First-principles data

ZrSiO4 (I41/amd), Al on Si's site next to N on O's site by r2SCAN meta-GGA -> (−/2−) charge transition level above the VBM 2.31 eV